First-principles data

Crystal & Symmetry & Case & measured & Method & Remark & Result \\
\hline
SrMg2P2 & #139 & - & - & HSE06 hybrid DFT & - & calculated lowest direct band-gap energy E_dir 1.978 eV; hole conductivity effective mass (directional harmonic mean) 0.467 m0 \\
Ti4RuAu & P4/mmm & - & - & DFT (PBEsol) & - & V/N 15.6 Å³ per atom \\
Cu2CoSn & #160 & external pressure of 2.5 GPa & - & HSE06 hybrid DFT & - & near-Fermi-level density of states (DOS, window half-width ≈ 0.2 eV) 0.202 states/eV per atom; spin polarization near EF -13.40 %; largest local spin magnetic moment μ_spin 1.923 Bohr magnetons \\
GaHfZr2N4 & #10 & - & - & HSE06 hybrid DFT & without LO-TO splitting & highest Γ-point phonon frequency 598 cm^-1 \\
Hf2CrZn & #123 & fixed Ti2CrZn cell & - & HSE06 hybrid DFT & - & near-Fermi-level density of states (DOS, window half-width ≈ 0.2 eV) 0.675 states/eV per atom; average vF 4.264 10⁵ m/s; c11 352.0 GPa; c12 200.7 GPa; c13 177.3 GPa; c33 269.6 GPa \\
Cu2CoSe3 & Pmmn & - & - & DFT (PBEsol) & - & formation energy from the elements -0.07 eV/atom \\
Ca3MgTe4O16 & #5 & - & - & DD-PBE0 & - & calculated lowest direct band-gap energy E_dir 4.386 eV \\
TaPtS3Se & P3m1 & - & - & r2SCAN+rVV10 & - & near-Fermi-level density of states (DOS, window half-width ≈ 0.2 eV) 0.339 states/eV per atom; Hill-averaged shear modulus GH 29.75 GPa; E_Hill 73.55 GPa; c11 171.5 GPa; c12 47.81 GPa; c13 18.44 GPa \\
Ni5CuIn9 & #157 & - & - & DFT (PBEsol) & - & formation energy from the elements -0.17 eV/atom \\
In7GaAs5Sb3 & #160 & - & - & r2SCAN+rVV10+SOC & doubtful: it includes the strain energy of another functional's geometry & formation energy from the elements -0.28 eV/atom \\
CaCdPH & #186 & (0001) in-plane biaxial strain of +2% & - & r2SCAN-L & - & hole conductivity effective mass (directional harmonic mean) 0.912 m0; elastic strain energy 4.991 meV atom⁻¹; mean in-plane stress σ∥ (positive = tensile) 2.126 GPa \\
FeCoIn & P63/mmc & - & - & DFT (PBEsol) & - & net spin moment 1.17 μB per atom \\
Ba2TiSnS6 & P4mm & -2.4% biaxial strain in the (001) plane & - & r2SCAN meta-GGA & - & a 6.553 Å; c lattice constant 5.989 Å; theoretical density 4.091 g/cm3; mean nearest-neighbour distance 2.509 Å; shortest Ti–neighbor distance in the first coordination shell 2.212 Å; longest Ti–X distance (X = first-shell neighbor) 2.399 Å \\
AgCu2Ru5 & #8 & - & - & r2SCAN meta-GGA & - & theoretical density 11.35 g/cm3; mean nearest-neighbour distance 2.552 Å; a 9.050 Å; cell parameter along the b axis 2.697 Å; c lattice constant 9.134 Å; lattice angle β of the conventional cell 103.6 deg \\
CO2 (carbon dioxide) & #136 & - & CO2 (solid, Pa-3): density = 1.6 g/cm³ & HSE06+D3 & - & c lattice constant 4.818 Å; theoretical density 1.613 g/cm3; mean nearest-neighbour distance 1.162 Å; shortest C–neighbor distance in the first coordination shell 1.162 Å; longest C–X distance (X = first-shell neighbor) 1.162 Å \\
C6H6BrN & #11 & external pressure of 6 GPa & - & r2SCAN+rVV10 & doubtful & hole conductivity effective mass (directional harmonic mean) 2.557 m0 \\